Calculated properties

At the HSE06 level, interstitial oxygen near the interfaces of SiO2 with the two polar faces of 4H-SiC (model 3) (4H-SiC (0001) Si-face/SiO2, interface 1, 5.6 Å into the 4H-SiC, charge +2 bonded to 1 C and 2 Si, charge -2 bonded to 4 Si) (remark: one site in one model; a metastable level; a charge may be bound only by the small cell; its depth differs with its charge; this method missed its lab check) shows an ε(-1/-2) − E_VBM, 4H-SiC of 1.76 eV, a depth of the -1/-2 charge transition level below the conduction band edge of 4H-SiC of 1.37 eV, an E(-1/-2) − EV, with EV of amorphous SiO2 of 4.21 eV and an EC − Et (-1/-2, a-SiO2) of 3.26 eV.